We ran HSE06 on r2SCAN geometries on a Ga atom (bonded to 4 O; 3.16 Å from the defect) at an O vacancy (charge +2; the missing O was bonded to 1 In, 1 Ga and 1 Zn; nearest metals Ga at 2.3 Å, In at 2.5 Å, Zn at 2.7 Å, Ga at 2.7 Å and Ga at 3.2 Å) in InGaZnO4 in the amorphous state (remark: such values missed their lab check; a learned potential made the glass) and found that its ⁷¹Ga C_Q is -21.1 MHz.
When a Ga atom (bonded to 4 O; 3.61 Å from the defect) at an O vacancy holding one H (charge -1; as H on metal; the missing O was bonded to 2 Ga and 2 Zn; nearest metals Ga at 1.4 Å, Ga at 1.7 Å, Ga at 2.1 Å, Ga at 3.0 Å and Ga at 3.6 Å) in amorphous Ga-Zn oxide (Ga:Zn = 5:1) is calculated with r2SCAN (remark: such values missed their lab check; a learned potential made the glass; metals trap two of the electrons, and in HSE06 such forms are almost never as stable as charge +1; the sign means little, as η is near 1), the ⁷¹Ga C_Q is 7.2 MHz and the EFG tensor asymmetry is 0.99.